Computed values

[r²SCAN+rVV10] LiTl2SnI5 [Cmc21]: 5p-projected electron count per I site in the occupied bands = 5.3, occupied I 5p band center relative to the valence band maximum = -1.86 eV
[DFT-r2SCAN] CCo2Ge2La2 [C2/m]: shear modulus G = 48.4 GPa, Young modulus = 123 GPa, Poisson ratio (ν) = 0.27, crystal density = 7.12 g/cc, bulk modulus −V(∂P/∂V) = 87.6 GPa, universal anisotropy factor AU = 1.5
[r²SCAN+rVV10] La4MnCl5 [C2/m]: average volume per atom = 26.1 Å3/atom
[r²SCAN+rVV10 shifted to the HSE06 gap] As2Se3 [P21/m]: static refractive index n(0) = 4.57, ε_inf = 20.9, refractive index at a wavelength of 589 nm = 5.47, long-wavelength birefringence = 0.592, birefringence (λ = 589 nm) = 0.483, absorption threshold for vertical transitions at α = 1 μm⁻¹ = 1.18 eV [expt.: As2Se3 (amorphous, glass): refractive index 2.8 (at 1060 nm); As2Se3 (phase not stated): electronic permittivity 10.5 (along a, 300 K)]